At the HSE06 on a learned potential's paths level, Cu vacancy diffusion in monoclinic Cu2CdSiTeSe3 in Cm (ion charge: 1, path: the easiest) shows a diffusion barrier of 0.79 eV. At the r2SCAN meta-GGA level, interstitial Ge diffusion in BAs (boron arsenide) (zinc-blende, charge state +2) (remark: In r2SCAN a form with the displaced host atom further from the guest, or the host further rearranged, lies up to 0.7 eV below the lowest compact form; this method missed its lab check) shows a migration barrier in all three dimensions of 1.94 eV.